Simulation summary

Task: estimate the r2SCAN result for an In atom (bonded to 6 O; 2.76 Å from the defect) at interstitial H (charge -1; as a hydroxyl; nearest metals In at 2.6 Å, In at 2.6 Å, In at 2.6 Å, In at 2.8 Å and In at 3.1 Å) in indium gallium oxide (amorphous, 3 In per 1 Ga) (remark: such values missed their lab check, which had only other elements; a learned potential made the glass; it may ionize in a larger cell; metals trap two of the electrons, and in HSE06 such forms are almost never as stable as charge +1; includes a lasting rearrangement of the glass; the sign means little, as η is near 1).
Answer: C_Q(¹¹⁵In) -129 MHz and EFG asymmetry parameter η 0.98

Task: estimate the optB88-vdW//rev-vdW-DF2 result for decomposition of adsorbed RuCl2(CO)2 to adsorbed RuCl2(CO) and adsorbed CO on Ru(0001) with 9.8 preadsorbed O atoms per nm² (lateral cell area: 1.02 nm²) (remark: this method puts whole depositions too far uphill; the layer rearranges into a higher form than its reference, and a lower one may exist).
Answer: reaction energy with each species adsorbed separately -0.19 eV

Q: What does HSE06 give for a pair of adjacent S vacancies in the same atomic plane of a freestanding 2H-MoS2 monolayer (remark: such values missed their lab check)?
A: The (+1/0) defect level above the top of the valence band is -0.10 eV, the (+1/0) defect level below the bottom of the conduction band is 2.32 eV, the (+1/0) charge transition level relative to the vacuum level is -6.48 eV, the (0/-1) defect level above the top of the valence band is 1.64 eV, the (0/-1) defect level below the bottom of the conduction band is 0.58 eV and the (0/-1) charge transition level relative to the vacuum level is -4.73 eV.

Q: What does PBE0-D3(BJ)//ωB97X-D3(BJ) give for the gas-phase dissociation Ge(SiMe3)Cl3 → Ge(SiMe3)Cl2 + Cl (remark: not checked against measurements)?
A: The BDE at 0 K is 3.86 eV.

Task: estimate the ωB97X-D3(BJ) result for gaseous ZnHBr⁻ (doublet, anion of: bromohydridozinc).
Answer: zero-point energy E_ZP 0.133 eV

Task: estimate the PBE0-D3(BJ)//ωB97X-D3(BJ) result for the Cl⁻ + TaBr2⁺ ion-pair channel of gas-phase TaClBr2 under electron impact (remark: not checked against measurements; a ground state's spin is unsure).
Answer: thermochemical threshold at 0 K 8.79 eV

Task: estimate the r2SCAN result for Mg at the Σ11 (113)[1-10] symmetric tilt grain boundary in fcc Al (one solute atom per 0.93 nm²) (remark: not checked against measurements).
Answer: E_seg^FS (substitutional site in bulk Al → most stable site on either fracture surface, negative = bound) -0.37 eV

Q: What does ωB97X-D3(BJ) give for the saddle point for the gas-phase SiH2Cl2 + SiH2I2 → SiHCl2I + SiH3I ligand-exchange reaction (on the S = 0 spin surface)?
A: The length of the developing silicon–hydrogen bond is 1.62 Å and the MBO(Si···H) for the bond being formed is 0.43.

Task: estimate the ωB97X-D3(BJ) result for gaseous Cu(NEtMe)⁻ (doublet, anion of: (ethylmethylamido)copper).
Answer: zero-point energy E_ZP 2.929 eV

Task: estimate the PBEsol ΔSCF on HSE06 geometries result for an Al atom (bonded to 4 O at 1.74 to 1.80 Å; 1.9 Å into the amorphous Al2O3 from the interface) in a stack of a-Al2O3/a-InGaZnO4 stack (remark: atoms' shifts narrowly missed their lab check; one small model of the interface; the frozen core made Al's shifts 12% off in test molecules).
Answer: ΔE_B(Al 2p) referenced to the average line position inside the a-Al2O3 layer 0.04 eV, Al 2p binding-energy shift in the initial-state approximation, referenced to the mean line inside the amorphous Al2O3 layer 0.06 eV and electronic relaxation contribution to the Al 2p BE shift from the average over interior aluminum atoms of the amorphous Al2O3 -0.02 eV

Task: estimate the r2SCAN ΔSCF on r2SCAN+rVV10 geometries result for a surface Mo atom (bonded to O and 10 Mo, and to F of the adsorbate; 1.2 Å below the adsorbate-free surface's top heavy atom; one of 2 alike) beside reacted SiF4 (split into F3Si (on O) and F (on Mo)) on O(2×1)/Mo(110) with threefold-hollow adsorption at θ_O = 0.5 (adsorbate coverage of 0.89 per nm²) (remark: its lab check passed, but had no case like this; other products may be lower).
Answer: binding energy E_b of the molybdenum 3d5/2 level with respect to the Fermi energy after calibration to one experimental line 228.06 eV, XPS chemical shift of Mo 3d5/2 from the substrate component 0.16 eV, Mo 3d5/2 core-level shift excluding final-state screening, relative to the same line of the substrate 0.33 eV and final-state contribution to the Mo 3d5/2 core-level shift relative to the substrate peak -0.17 eV

Task: estimate the r2SCAN result for InGaZnO4 (R3m) doped with titanium to 7.7×10²⁰ atoms/cm³ (6.25% of the gallium sites) (crystal with Ga and Zn in separate layers, periodic array of neutral dopants, at the undoped r2SCAN lattice, site symmetry 3m) (remark: not checked against measurements).
Answer: mean radius R_1 of the first coordination shell of Ti 1.905 Å, min. NN distance of Ti 1.866 Å, largest distance from Ti to a nearest neighbor 1.977 Å, Ti off-centering distance 0.01 Å and avg. NN bond length of the replaced host atom (undoped) 1.932 Å

Q: What does harmonic transition-state theory on rev-vdW-DF2 give for the reaction Hf(N(CH3)2)(NH3)* → Hf(N(CH3)2)* + NH3* on Hf/N-terminated HfN(100) (remark: this method missed its lab check on barriers; the program warned about an electronic state)?
A: The log10(k_1/s⁻¹), forward step, T = 200 °C is 2.9, the log10(k_1/s⁻¹), forward step, T = 300 °C is 4.5, the log10(k_1/s⁻¹), forward step, T = 400 °C is 5.7 and the log10 of the reverse rate constant in s⁻¹ at 300 °C, per site at unit coverages is 6.0.

Q: What does HSE06 ΔSCF on r2SCAN geometries give for the point defect Cl(O) in cuprite (copper(I) oxide) (charge +1, atom: O with 4 Cu at 1.83 to 1.84 Å, 3.6 Å from the defect) (remark: such values missed their lab check)?
A: The O 1s core-level binding energy shift from the defect-free crystal is 0.60 eV.

Task: estimate the ωB97M-V//ωB97X-D3(BJ) result for gaseous FeI(CO)3⁺ (cation of: tricarbonyliodoiron) (remark: a ground state's spin is unsure).
Answer: spin multiplicity of the ground state 5

Task: estimate the r2SCAN+rVV10//rev-vdW-DF2 result for COOH* → CO2* + H* on Ir(211) (remark: not checked against measurements).
Answer: reaction energy with each species adsorbed separately -0.04 eV

Task: estimate the harmonic transition-state theory on RPBE//rev-vdW-DF2 result for the reaction Al(CH3)2Cl* → Al(CH3)Cl* + CH3* on Al-terminated θ-CuAl2(001) precovered with 6.8 CH3 per nm² (1.46 nm² cell) (remark: the surface itself rearranges; the layer rearranges into a higher form than its reference, and a lower one may exist; may be too fast, as any rise to the separated fragments isn't counted).
Answer: log10 of the reactive sticking coefficient at 300 °C, neglecting site blocking by the layer -31.4

Task: estimate the ωB97M-V/SMD//B3LYP-D4 with no outer waters result for the aqueous conversion of [Mn(C2H4O7P2)(H2O)4]²⁻ (octahedral, sextet, ligand bound by 2 phosphoryl O, protonated at alcohol O) to [Mn(C2H5O7P2)(OH)(H2O)2]²⁻ (trigonal bipyramidal, sextet, ligand bound by 2 phosphoryl O, protonated at alcohol O and phosphoryl O) (balanced by liquid water; ligand, in any protonation state: 1-hydroxyethane-1,1-diphosphonate) (remark: not checked against measurements).
Answer: ΔG°(25 °C) 11.4 kJ/mol

Q: What does r2SCAN+rVV10 give for EtNH2 adsorbed on hydroxylated monoclinic HfO2(-111), with 2.3 terminal OH and 2.3 bridging OH per nm² (molecular adsorption, coverage 0.76 nm⁻²)?
A: The net Bader charge of the adsorbate is 0.07 e and the adsorption-induced change in vacuum level, ΔE_vac is -0.51 eV.

Task: estimate the HISS result for an O vacancy near the interface of SiO2 on GaN(1-100) (3.5 Å into the amorphous SiO2 from interface 2, at a site bonded to 2 Si) (remark: one site in one model; the same calculation in HSE06 missed its lab check).
Answer: ε(+2/0) − E_VBM, GaN 2.57 eV

Task: estimate the r2SCAN+rVV10 + harmonic transition-state theory on rescaled r2SCAN geometries and vibrations result for Cl migration by the interstitial mechanism in Ta [Im-3m] (remark: not checked against measurements; most of the impurity would be trapped at vacancies, so a measured diffusivity would be lower).
Answer: common logarithm of the diffusion constant in m² s⁻¹ at 100 °C -21.8, common logarithm of the diffusion constant in m² s⁻¹ at 400 °C -15.2, common logarithm of the diffusion constant in m² s⁻¹ at 800 °C -12.1, effective activation energy of diffusivity, −k_B d(ln D)/d(1/T), at 400 °C 1.11 eV and log₁₀ of the diffusivity prefactor in m²/s at 400 °C -6.8

Q: What does B3LYP-D4/C-PCM give for the third transition state in the aqueous cleavage of the B-O bond of B(OH)2-OSi(OH)3 (a cluster model of borosilicate glass) by acetic acid (3 further explicit waters, etchant at 1 mol/L, associative path; at this point: B-O breaks)?
A: The distance between the central B and the leaving O is 1.949 Å and the magnitude of the imaginary frequency ν‡ is 189 cm-1.

Task: estimate the a collision-limit estimate on r2SCAN-D4//PBE0-D3(BJ) result for the gas-phase reaction AsH2(SH) → AsH2 + SH (remark: not checked against measurements).
Answer: upper-bound log10 k(p→∞) at 200 °C, with k in s⁻¹ -10.2, upper-bound log10 k(p→∞) at 300 °C, with k in s⁻¹ -5.4 and upper-bound log10 k(p→∞) at 400 °C, with k in s⁻¹ -2.1

Q: What does r2SCAN+rVV10 give for one Nb atom on free-standing monolayer 1H-MoS2 with a 21.8° tilt boundary of pentagons and heptagons, with S-S bonds (remark: not checked against measurements; the atom falls into the opening, which then holds it; leaving the opening costs more)?
A: The permeation barrier across the sheet, referenced to the landing site is 0.00 eV.

Q: What does RPBE//rev-vdW-DF2 give for the reaction NiCp2* → Ni(Cp)* + (Cp)* on Ni/Si-terminated NiSi(111) (remark: this method puts whole depositions too far uphill)?
A: The reaction energy with each species adsorbed separately is -1.98 eV.

Task: estimate the PBE0-D3(BJ)//ωB97X-D3(BJ) result for the gas-phase ion-pair formation e⁻ + 1-C6H12 → nPr⁺ (rearranged) + allyl⁻ + e⁻ (parent molecule: 1-hexene, allyl: allyl radical) (remark: not checked against measurements).
Answer: thermochemical threshold at 0 K 9.76 eV

Q: What does LAK ΔSCF on r2SCAN geometries give for an O atom (neighbours Ga at 1.85 Å (which has 3 O), Zn at 1.95 Å (4 O), In at 2.06 Å (6 O); 3.23 Å from the defect) at an O vacancy (charge 0; the missing O was bonded to 3 Ga; nearest metals Ga at 1.4 Å, Ga at 1.6 Å, Ga at 2.1 Å, Ga at 2.8 Å and Ga at 3.4 Å) in In-Ga-Zn oxide (amorphous, 1:4:1 metal atomic ratio) (remark: not checked against measurements; a learned potential made the glass)?
A: The O 1s core-level shift (CLS) from the mean O binding energy in the pristine film is -1.18 eV.

Task: estimate the LDA result for wurtzite AlN with Mg on 8.33% of the cation sites and Si on 8.33% of the cation sites ((0001) film at -1% biaxial strain, one quasi-random Al40Mg4Si4N48 cell) (remark: the same calculation in r2SCAN+rVV10 missed its lab check).
Answer: in-plane optical dielectric constant (perpendicular to c) 4.46 and electronic contribution-only relative permittivity ε_∞,33, 3 ∥ c 4.71

Task: estimate the r2SCAN on r2SCAN+rVV10 geometries result for a C atom (bonded to N and 3 C) of gaseous tert-butylamine (tBuNH2) (single molecule in vacuum).
Answer: Bader effective charge of carbon in the ground state 0.42 e and final-state Bader charge of C, including the core-hole charge -0.70 e

Task: estimate the transition-state theory on r2SCAN+rVV10 result for the reaction O-H* + IMe → O* and (IMe·H)* (IMe = 1,3-dimethylimidazol-2-ylidene) on methylated amorphous SiO2 (a model of SiOCH), with 2.8 Si-CH3 and 1.4 OH per nm² (1.45 nm² cell, gas at 10 Pa) (remark: this method missed its lab check on sticking probabilities; one patch of a glass that a learned potential made; the slab may have a lower form).
Answer: log10 of the reverse rate constant in s⁻¹ at 250 °C 12.9 and base-10 logarithm of the per-site forward rate in s⁻¹ at 250 °C, assuming no reverse reaction 4.4

Q: What does PBE0-D3(BJ)//ωB97X-D3(BJ) give for gaseous TaCl4(NMe2) (name: tetrachloro(dimethylamido)tantalum) (remark: not checked against measurements)?
A: The VIE is 9.50 eV, the adiabatic ionization energy (AIE) is 8.37 eV, the vertical EA is 1.65 eV, the adiabatic electron affinity is 1.93 eV and the anion vertical detachment energy is 2.31 eV.

Task: estimate the r2SCAN result for N-site Se at the (111) ISF in BN (boron nitride) [F-43m] (net charge +1 e).
Answer: net atomic charge of Se from Bader analysis, site nearest the fault plane -1.23 e, shortest interatomic distance from Se at the site adjacent to the fault plane (closest site) 1.849 Å, Bader charge of Se far from the fault -1.24 e and nearest-neighbor distance of Se far from the fault 1.843 Å